First-principles data

When a trigonal Li2F(11-20) slab [P-3m1, No. 164] (4.3 Å slab) is calculated with DFT (PBE), the work function φ is 2.63 eV.

When an orthorhombic PbGeO4(010) slab [Cmmm, No. 65] (3.4 Å slab) is calculated with revPBE+D3(BJ), the work function φ is 5.86 eV.

We ran r2SCAN meta-GGA on a tetragonal Zr2CN(110) slab [P4/mmm, No. 123] (9.2 Å slab) and found that its work function φ is 2.89 eV.

We ran DFT (PBEsol) on an orthorhombic RuNiGeSi(010) slab [Pmn21, No. 31] (16.5 Å slab) and found that its work function φ is 4.62 eV.

We ran DFT (PBE) on a tetragonal Pd3Ag(100) slab [I4/mmm, No. 139] (5.8 Å slab) and found that its work function φ is 4.79 eV.

When a slab cut parallel to the (010) plane of iron diantimonide (around 13 angstroms thick, outermost antimony swapped out for phosphorus) is calculated with DFT (PBEsol), the work function φ is 4.69 eV.

We ran DFT (PBE) on a trigonal B2AlP2As(11-20) slab [P3m1, No. 156] (5.2 Å slab) and found that its work function φ is 5.32 eV.

We ran r2SCAN meta-GGA on a trigonal MoGeC2(11-20) slab [P3m1, No. 156] (4.8 Å slab) and found that its work function φ is 4.66 eV.